LaPt (Cmcm): theory against experiment

Formation energy
- lab: -199 kJ/mol, or -1.03 eV/atom (formation enthalpy, 298 K, high temperature calorimetry)
- calculated, the RPA on formation and cohesion (on PBEsol's orbitals): -1.11 eV/atom
- calculated, rev-vdW-DF2: -1.195 eV/atom
- calculated, r2SCAN: -1.274 eV/atom
- calculated, r2SCAN+rVV10, corrected for spin-orbit coupling: -1.199 eV/atom
- calculated, HSE06: -1.281 eV/atom
- calculated, LDA: -1.115 eV/atom
- calculated, r2SCAN+D4: -1.255 eV/atom
- calculated, BEEF-vdW, with its ensemble's spread: -1.196 eV/atom
- calculated, SCAN: -1.391 eV/atom
- calculated, PET-MAD (a learned potential that was trained on r2SCAN), at its own relaxed structure and not DFT's: -1.276 eV/atom
- calculated, PBE: -1.165 eV/atom
- calculated, PBEsol: -1.112 eV/atom
- calculated, vdW-DF2: -1.434 eV/atom
- calculated, LAK: -1.291 eV/atom

Band gap
- lab: 0 eV (a metal, no gap)
- calculated, WC: 0.00 eV
- calculated, HSE06: 0.00 eV
- calculated, r2SCAN: 0.00 eV
- calculated, SCAN: 0.00 eV
- calculated, HISS: 0.00 eV
- calculated, PW91: 0.00 eV
- calculated, PBE: 0.00 eV
- calculated, OFR2: 0.00 eV
- calculated, r2SCAN+rVV10: 0.00 eV
- calculated, GAM: 0.00 eV
- calculated, PBEsol: 0.00 eV
- calculated, optB88-vdW: 0.00 eV